Calculated properties

Compound; Space group; Functional; Result
LiK2BiCl6; R3, #146; HSE06; E_f -1.65 eV per atom
Y2ZrN3; I4/mmm, #139; LDA; density of states within about 0.2 eV of the Fermi energy 0.182 states/eV per atom